Simulation summary

Q: What does LAK with a full core hole on r2SCAN geometries give for an O atom (neighbours In at 2.08 Å (which has 5 O), In at 2.16 Å (6 O), In at 2.17 Å (5 O)) in amorphous InGaZnO4 with a low mass density of 4.75 g cm⁻³ (defect-free, quenched sample 5, 1 eV broadening, energy scale calibrated to ZnO's measured peak) (remark: not checked against measurements; a learned potential made the glass)?
A: The absolute height of the 1st of 3 peaks in the oxygen K-edge absorption spectrum is 0.88 Mb, the O K-edge absorption cross section at the 2nd of 3 peaks is 0.65 Mb and the oxygen K-edge X-ray absorption cross section at peak 3 of 3 is 0.44 Mb.